Calculations on hexagonal Ta3V7Ge6 (space group P-62m, #189) with PET-MAD-S 1.6 (machine-learned potential) yield a formation energy from the elements of -0.39 eV per atom.

Calculations on ZrHfN2 (space group P-6m2) with GGA-PBE yield a mass per unit volume of 10.35 g/cm3, a mean nearest-neighbor separation of 2.282 Å, a lattice parameter along the a axis of 3.174 Å, a unit-cell edge length c of 5.477 Å and an average Hf-site bond length (6 nearest neighbors) of 2.276 Å.

Calculations on trigonal Zn2SeTe (space group P3m1, #156) ((11-20) plane strained biaxially by -1.5%) with PBE+D3 yield a theoretical E_g^dir of 0.542 eV. In the lab, unstrained ZnSe0.5Te0.5 (alloy, F-43m) shows a band gap of 2.12 eV.

With GGA-PBE, we obtain for La2ScGaO6 (space group P4/mmm) (remark: doubtful) a hole effective mass (harmonic mean over directions) of 0.797 m₀.

Calculations on a 2D sheet of TiSnS2Se2 (in-plane strain: +0.5%, biaxial) with DFT-LDA yield a theoretical band-gap energy of 0.00 eV.

With HSE06@PBE, we obtain for hexagonal Ge2Sb2Te5 (-2.4% (0001) biaxial strain, out-of-plane dimension fixed) a theoretical band-gap energy of 0.36 eV. Experimentally, unstrained Ge2Sb2Te5 (hexagonal, P-3m1) has an optical gap of 0.5 eV.

With Stillinger-Weber (force field), we obtain for rhombohedral Hg3ZnSeTe3 (space group R3m, #160) a polycrystalline shear modulus in the Voigt-Reuss-Hill approximation of 17.49 GPa, a Hill-averaged Young's modulus of 46.83 GPa, a C11 of 73.81 GPa, a C12 of 36.80 GPa, a C13 of 34.13 GPa and a C33 of 77.22 GPa.

With DFT-LDA, we obtain for tetragonal TaNiSi2 (space group I4/mmm, #139) (under 2.5 GPa pressure) a theoretical band-gap energy of 0.00 eV.